Calculated properties

We ran DFT-PBEsol on orthorhombic Mn2FeNi9 in Cmmm (under biaxial strain of +1% in the (001) plane) and found that its calculated electronic band gap is 0.00 eV. When tetragonal Rb2CaH2Cl2 in P4/mmm is calculated with r2SCAN+D3(BJ) (remark: doubtful), the orientationally averaged effective hole mass (harmonic average) is 2.088 m_0. We ran DFT-PBEsol on orthorhombic Ru3Ir in Imm2 and found that its longest Ru–neighbour distance in the first coordination sphere is 2.703 Å. When Heusler NbRu2Al is calculated with MACE-MPA-0 (machine-learned potential), the lowest ω_opt(Γ) (< 0 if imaginary) is 204.0 cm-1. When Ba2BiNbO6 in P4/mmm is calculated with DFT-PBE, the E_form is -2.33 eV per atom. We ran PBE+U on LiMn3O2F6 in P21/c and found that its magnetic moment per atom is 1.00 μ_B/atom. We ran EAM (force field) on tetragonal TiWCo6 in P4/mmm and found that its V/N is 12.5 Å³ per atom. When trigonal HfZr2TaN4 in P3m1 is calculated with PET-OMAD-S (machine-learned potential), the second-order elastic constant C44 is 134.3 GPa, the Hill-averaged Poisson ratio is 0.258, the longitudinal acoustic velocity (polycrystalline average) is 6.368 km s⁻¹, the speed of sound (shear waves, polycrystal) is 3.636 km s⁻¹ and the θD from elastic constants is 536.5 K. When MnFePtCo in P4mm (+2.4% biaxial strain in the (100) plane, other dimensions held) is calculated with DFT-PBEsol (remark: doubtful), the calculated electronic band gap is 0.00 eV. We ran PET-OMat-S (machine-learned potential) on hexagonal Ni7Si4 in P-6m2 and found that its E_form is -0.47 eV per atom. When rhombohedral ReCuPt4Ga2 in R-3m is calculated with PET-OMat-S (machine-learned potential), the second-order elastic constant C11 is 237.6 GPa, the second-order elastic constant C12 is 186.4 GPa, the second-order elastic constant C13 is 156.3 GPa, the second-order elastic constant C33 is 212.7 GPa and the second-order elastic constant C44 is 7.97 GPa. We ran DFT-PBE on CaCdO2 in P4/mmm (+2.4% biaxial strain in the (001) plane) and found that its relative change in the (001) interplanar spacing is -1.690 %. When MgI2 in R-3m (-1.5% biaxial strain in the (0001) plane) is calculated with PBEsol+D3(BJ), the strain energy per atom is 2.989 meV per atom and the average in-plane stress (σxx + σyy)/2 (tensile > 0) is -1.047 GPa. We ran DFT-PBEsol on ZrNiSi2 in Pmn21 (-0.75% biaxial strain in the (100) plane) and found that its V/N is 13.9 Å³ per atom. Measurements on MoP (P-6m2) find a density of 7.2 g/cm³ (X-ray). We ran DFT-PBE on hexagonal MoP (molybdenum phosphide) in P6_3/mmc and found that its volumetric mass density is 7.244 g/cm³, its mean distance to the closest neighbouring atom is 2.464 Å, its a-axis lattice constant is 3.230 Å, its c-axis lattice parameter is 6.440 Å and its mean bond length between the P site and its 6 nearest neighbours is 2.464 Å. When a two-dimensional structure of ordered TaTe1.5Se0.5 is calculated with DFT-PBE, the E_form is -0.43 eV per atom.